TASK run on interstitial H near the Si3N4/Al0.25Ga0.75N interfaces on both polar faces, 3.6 Å into the Al0.25Ga0.75N from interface 1, the metal face, (0001), of Al0.25Ga0.75N against Si3N4, bonded to 1 N at charge +1, bonded to 1 Al + 2 Ga at charge -1 (remark: one site in one model; shallow levels aren't counted; its depth differs with its charge) finished: equilibrium charge state with EF = E_VBM of Al0.25Ga0.75N = 1 e, stable defect charge state at EF = EC of Al0.25Ga0.75N = -1 e
TASK run on threefold-coordinated Ga atom with one dangling bond and three N neighbours, near the interface between Al2O3 and Al0.25Ga0.75N(0001), distance from interface 1 0.8 Å, within Al0.25Ga0.75N, (0001) Ga-face in contact with Al2O3 (remark: one site in one model; shallow levels aren't counted) finished: equilibrium charge state with EF = E_VBM of Al0.25Ga0.75N = 1 e, stable defect charge state at EF = EC of Al0.25Ga0.75N = -1 e
TASK run on Ga DB backed by three N atoms near the interface of SiO2 with the polar faces of Al0.25Ga0.75N, 0.6 Å inside Al0.25Ga0.75N from interface 1, where its (0001) metal face meets SiO2 (remark: one site in one model; shallow levels aren't counted) finished: equilibrium charge state with EF = E_VBM of Al0.25Ga0.75N = 1 e, stable defect charge state at EF = EC of Al0.25Ga0.75N = -1 e